Computed values

Formula	Case	Method	Remark	Result
threefold-coordinated Si atom with one dangling bond and three O neighbours, near the interface between SiO2 and Si0.75Ge0.25(001) strained to the Si lattice	3.6 Å into the amorphous SiO2 from interface 2, total charge 0, reaction: Si-H + H2S → Si-SH + H2	r2SCAN+rVV10	one path at one site in one model; not checked against measurements	forward barrier 1.70 eV
the gas-phase oxidative addition RuCl2(CO)2 + CH4 → RuH(CH3)Cl2(CO)2	-	transition-state theory with Eckart tunneling on ωB97M-V//ωB97X-D3(BJ)	this method missed its lab check on rates; a lower saddle may exist; may be far slower at low pressure	log10 of the reaction probability per collision (100 °C, high-pressure limit) -23.0; log10 of the reaction probability per collision (200 °C, high-pressure limit) -19.0; log10 of the reaction probability per collision (300 °C, high-pressure limit) -16.3; log10 of the reaction probability per collision (400 °C, high-pressure limit) -14.4
aqueous cleavage of the Ti-N bond of Ti(NH2)3-NHTi(NH2)3 (a cluster model of a nitrogen-rich nitride of Ti) by HF2⁻	3 additional explicit water molecules, 1 M etchant, pathway in which the metal first binds the incoming group	ωB97M-V/C-PCM//B3LYP-D4	this method missed its lab check; no saddle was found, so a constrained structure stands in for it; includes the metal's uptake of water; the metal may hold too few waters; forms with a further bridge, which can be much lower, were left out	Gibbs energy of the second transition state relative to the separated reactants (Ti-N breaks, 25 °C) -306.7 kJ/mol
magnesium monoxide	B_Mg–Na_Mg complex, lowest-energy configuration for each charge state	r²SCAN	the supercell may bias an open shell's anisotropy; not checked against measurements	lowest principal value of the elastic dipole (positive if it expands the crystal) (charge +1, Fermi level at the valence band top) 3.9 eV; middle principal value of the elastic dipole (positive if it expands the crystal) (charge +1, Fermi level at the valence band top) 8.3 eV; highest principal value of the elastic dipole (positive if it expands the crystal) (charge +1, Fermi level at the valence band top) 12.8 eV